According to r2SCAN+rVV10 with HSE06 band edges, silica(001) (P4_12_12) with a ruthenium dioxide (110) overlayer (remark: this method failed a lab check: a barrier's change between two metals on one substrate) has an n-type SBH of 4.70 eV and a p-type SBH of 2.85 eV.
According to r2SCAN+rVV10, silicon(100) grown on calcium selenide (100) has an interfacial work of separation of 0.72 J/m2, a minimum atom–atom distance between film and substrate of 2.48 Å and an interface dipole of 1.74 eV.
At the r2SCAN+rVV10 level, zinc phosphide (101) grown on calcium fluoride (111) shows an interfacial work of separation of 0.71 J/m2, a minimum atom–atom distance between film and substrate of 2.07 Å and an interface dipole of 0.95 eV.
According to r2SCAN+rVV10 with HSE06 band edges, Rh(111) on WO3(−101) (monoclinic tungsten trioxide structure) has an n-type SBH of 0.06 eV.
At the HSE06 + SOC level, GaAs0.875P0.125/GaAs0.5P0.5 on In0.0625Ga0.9375P(001) shows a CBO (GaAs0.5P0.5 − GaAs0.875P0.125) of 0.014 eV, a VBO (GaAs0.875P0.125 − GaAs0.5P0.5) of 0.257 eV, a calculated band gap E_g of GaAs0.875P0.125 of 1.602 eV and a calculated band gap E_g of GaAs0.5P0.5 of 1.873 eV.
According to r2SCAN+rVV10, Zr2Ni(101) grown on bismuth oxytelluride (101) (remark: this method failed a lab check: work of separation) has an interfacial work of separation of 2.56 J/m2.
At the r2SCAN with HSE06 band edges level, crystalline MoNbC2 on an amorphous hafnium oxide substrate (remark: a learned potential made the glass; doubtful) shows a p-type SBH of 3.647 eV.
According to r2SCAN+rVV10 with HSE06 band edges, lead zirconate (011) with a titanium diselenide (0001) overlayer (remark: this method failed a lab check: a barrier's change between two metals on one substrate) has an n-type SBH of 2.33 eV and a p-type SBH of 1.20 eV.